DFT results

Crystal & Space group & Case & Functional & Remark & Result \\
\hline
Zn interstitial in hydrogenated amorphous silicon nitride (a-SiN:H, 20 at.% H) & - & charge state +2, averaged over the lowest-energy site in each cell & r2SCAN meta-GGA & this method missed its lab check; the glass is a bond-switching model; the guest binds to a flaw of the glass in some cells & nearest-neighbor distance of Zn 1.90 Å \\
added Zn atom in a-CaMgSi$_2$O$_6$ & - & charge state 0, averaged over the lowest-energy site in each cell & r2SCAN meta-GGA & this method missed its lab check; a learned potential made the glass & nearest-neighbor distance of Zn 2.02 Å \\
single Zn impurity atom in a borosilicate glass of composition four B to 15 Si & - & charge state 0, averaged over the lowest-energy site in each cell & r2SCAN meta-GGA & this method missed its lab check; the glass is a bond-switching model & nearest-neighbor distance of Zn 3.54 Å \\
a-SiOₓ, x = 1.75, with a single Zn interstitial & - & charge state +1, averaged over the lowest-energy site in each cell & r2SCAN meta-GGA & this method missed its lab check; the glass is a bond-switching model & nearest-neighbor distance of Zn 2.15 Å \\
an extra Zn atom in fluorosilicate glass (SiOF) with 7% F & - & charge +2, mean over cells' lowest sites & r2SCAN meta-GGA & this method missed its lab check; the glass is a bond-switching model & nearest-neighbor distance of Zn 1.96 Å \\
cubic Ir & Fm-3m & Zn on Ir's site at the 1/2⟨110⟩ edge dislocation, dislocation with b = 1/2⟨110⟩ lying along ⟨112⟩ in the (111) slip plane, defect–image distance 9.4 Å along the line & GGA-PBEsol & - & distance between Zn and its closest neighboring atom at the core 2.59 Å; Löwdin atomic charge of Zn at the dislocation core 1.01 e; distance r from the core center, most stable site 3.4 Å; ΔV/V (Voronoi) of its most favorable site in the clean core 8.3 % \\
cubic Mo & Im-3m & Zn on Mo's site at the 1/2⟨111⟩ 71° mixed dislocation, dislocation with b = 1/2⟨111⟩ lying along ⟨111⟩ in the (110) slip plane, defect–image distance 8.1 Å along the line & GGA-PBEsol & - & distance between Zn and its closest neighboring atom at the core 2.49 Å; Löwdin atomic charge of Zn at the dislocation core 1.06 e; distance r from the core center, most stable site 1.3 Å; ΔV/V (Voronoi) of its most favorable site in the clean core -3.4 % \\
Rh & Fm-3m & Zn on Rh's site at the 1/2⟨110⟩ edge dislocation, Burgers vector 1/2⟨110⟩, line along ⟨112⟩, glide plane (111), one defect per 9.3 Å of line & GGA-PBEsol & - & distance between Zn and its closest neighboring atom at the core 2.51 Å; Löwdin atomic charge of Zn at the dislocation core 1.01 e; distance r from the core center, most stable site 2.5 Å; ΔV/V (Voronoi) of its most favorable site in the clean core -2.0 % \\
hexagonal Ru & P6$_3$/mmc & Zn on Ru's site at the basal ⟨a⟩ edge dislocation, b = 1/3⟨11-20⟩, line direction ⟨1-100⟩, slip plane (0001), one defect per 9.3 Å of dislocation line & GGA-PBEsol & - & distance between Zn and its closest neighboring atom at the core 2.53 Å; Löwdin atomic charge of Zn at the dislocation core 0.98 e; distance r from the core center, most stable site 2.1 Å; ΔV/V (Voronoi) of its most favorable site in the clean core 11.2 % \\
added Zn atom in a-InGaZnO$_4$ & - & charge state +2, averaged over the lowest-energy site in each cell & r2SCAN meta-GGA & this method missed its lab check; a learned potential made the glass & nearest-neighbor distance of Zn 1.94 Å \\
added zinc atom in amorphous SiO$_2$ of low density & - & charge state +1, averaged over the lowest-energy site in each cell & r2SCAN meta-GGA & this method missed its lab check; the glass is a bond-switching model & nearest-neighbor distance of Zn 2.21 Å \\